Computed values

We ran RPBE on rescaled r2SCAN geometries on an additional O atom in a-WSi₂ (single supercell, highest saddle of the minimax percolating path, d(Si) = 1.71, 1.97 Å, d(W) = 2.24 Å, ZPE-uncorrected) (remark: not checked against measurements; the glass itself settled at a saddle, which makes this unsure; for H in metallic glasses such barriers are mostly above the measured ones; a learned potential made the glass) and found that its permeation activation energy (per atom, referenced to gas-phase triplet O₂) is -0.04 eV. We ran r²SCAN on an additional Cl atom in a-Al₆₀Ti₄₀ (in one cell, at the highest saddle of the easiest endless path, with nearby atoms Ti 2.29, Ti 2.30, Ti 2.32, Al 2.39, Al 2.40 Å away, without zero-point energy) (remark: not checked against measurements; the chain of hops may not join up in DFT; for H in metallic glasses such barriers are mostly above the measured ones; a learned potential made the glass) and found that its activation energy Q_p for permeation from gaseous Cl₂ on a per-atom basis is 1.53 eV. When an additional Br atom in a-TiSi (in one cell, at the highest saddle of the easiest endless path, with nearby atoms Ti 2.43, Si 2.53, Ti 2.64, Si 2.68, Ti 2.79, Ti 2.80, Ti 2.82 Å away, without zero-point energy) is calculated with r²SCAN (remark: not checked against measurements; for H in metallic glasses such barriers are mostly above the measured ones; a learned potential made the glass), the activation energy Q_p for permeation from gaseous Br₂ on a per-atom basis is 3.58 eV. We ran RPBE on rescaled r2SCAN geometries on an extra S atom in amorphous WSi2 (in one cell, at the highest saddle of the easiest endless path, with nearby atoms Si 2.11, Si 2.13, W 2.31 Å away, without zero-point energy) (remark: not checked against measurements; for H in metallic glasses such barriers are mostly above the measured ones; a learned potential made the glass) and found that its permeation activation energy (per atom, referenced to gas-phase triplet S₂) is 2.50 eV. We ran r²SCAN on an additional Ar atom in a-WN (in one cell, at the highest saddle of the easiest endless path, with nearby atoms W 2.22, N 2.35, N 2.41, W 2.47, N 2.54 Å away, without zero-point energy) (remark: not checked against measurements; for H in metallic glasses such barriers are mostly above the measured ones; a learned potential made the glass) and found that its E_a,perm per atom (Ar gas reference) is 9.52 eV. We ran RPBE on rescaled r2SCAN geometries on an additional O atom in a-Ru₅₀Zr₅₀ (in one cell, at the highest saddle of the easiest endless path, with nearby atoms Zr 2.07, Zr 2.10, Ru 2.11, Ru 2.13 Å away, without zero-point energy) (remark: not checked against measurements; for H in metallic glasses such barriers are mostly above the measured ones; a learned potential made the glass) and found that its permeation activation energy (per atom, referenced to gas-phase triplet O₂) is -2.40 eV and its activation barrier for diffusion is 1.71 eV. We ran r²SCAN on an additional S atom in a-Ti₄₂Si₈N₅₀ (averaged over supercells, no ZPE correction) (remark: not checked against measurements; a cell of the glass isn't fully settled; the settled glass's own saddles weren't calculated, which makes the barrier unsure; for H in metallic glasses such barriers are mostly above the measured ones; a learned potential made the glass) and found that its permeation activation energy (per atom, referenced to gas-phase triplet S₂) is 1.04 eV. When an additional He atom in a-Ta₂N (in one cell, at the highest saddle of the easiest endless path, with nearby atoms Ta 1.91, Ta 1.95, N 2.13, Ta 2.21 Å away, without zero-point energy) is calculated with PBEsol on rescaled r2SCAN geometries (remark: not checked against measurements; a cell of the glass isn't fully settled; the settled glass's own saddles weren't calculated, which makes the barrier unsure; for H in metallic glasses such barriers are mostly above the measured ones; a learned potential made the glass), the E_a,perm per atom (He gas reference) is 4.00 eV and the activation barrier for diffusion is 2.78 eV. We ran r²SCAN on an extra S atom in amorphous Ti35Si22N43 (in one cell, at the highest saddle of the easiest endless path, with nearby atoms Ti 2.26, Ti 2.28, Ti 2.33, Ti 2.33, N 2.38, Ti 2.38 Å away, without zero-point energy) (remark: not checked against measurements; for H in metallic glasses such barriers are mostly above the measured ones; a learned potential made the glass) and found that its permeation activation energy (per atom, referenced to gas-phase triplet S₂) is 2.15 eV. When an additional C atom in a-Ta₅₀C₂₅N₂₅ (one amorphous cell, bottleneck saddle of the minimum-barrier percolation path, C 1.48 Å, Ta 2.05 Å, Ta 2.08 Å, Ta 2.15 Å nearby, zero-point energy excluded) is calculated with PBEsol on rescaled r2SCAN geometries (remark: not checked against measurements; one hop may have a higher saddle; exchange with the host's own atoms wasn't searched, and may be easier; for H in metallic glasses such barriers are mostly above the measured ones; a learned potential made the glass), the E_a,perm per atom (diamond reference) is 2.79 eV and the activation barrier for diffusion is 3.23 eV.